Calculated properties

## rutile TiO<sub>2</sub>, vacancy–magnesium complex (V<sub>O</sub>–Mg<sub>Ti</sub>), charge -1, spin 1/2, about C1 symmetry, nucleus: Ti with 6 O at 1.97 to 2.05 Å, with the most spin
r²SCAN on HSE06 geometries results
remark: hardly checked against measurements for such a metal; the orbital term is left out, and may be large; in a test radical the isotropic part was over 25% off the all-electron value
⁴⁷Ti anisotropic hyperfine coupling b (A∥ = a + 2b): 8.58 MHz

## wurtzite AlN, titanium–scandium complex (Ti<sub>Al</sub>–Sc<sub>Al</sub>), charge -1, spin 1, about Cs symmetry, nucleus: Ti with 4 N at 2.03 to 2.22 Å, part of the defect and with the most spin
r²SCAN on HSE06 geometries results
remark: transition-metal guests' couplings missed their lab check; the orbital term is left out, and may be large; in a test radical the isotropic part was over 25% off the all-electron value
⁴⁷Ti anisotropic hyperfine coupling b (A∥ = a + 2b): -4.42 MHz

## β-Ga<sub>2</sub>O<sub>3</sub>, titanium–germanium complex (Ti<sub>Ga</sub>–Ge<sub>Ga</sub>), charge +1, spin 1/2, on the Ga site with 4 O at a mean 1.84 Å and the Ga site with 6 O at a mean 2.00 Å, about C1 symmetry, nucleus: Ti with 6 O at 1.96 to 2.13 Å, part of the defect and with the most spin
r²SCAN on HSE06 geometries results
remark: transition-metal guests' couplings missed their lab check; the orbital term is left out, and may be large; in a test radical the isotropic part was over 25% off the all-electron value
⁴⁷Ti anisotropic hyperfine coupling b (A∥ = a + 2b): 16.2 MHz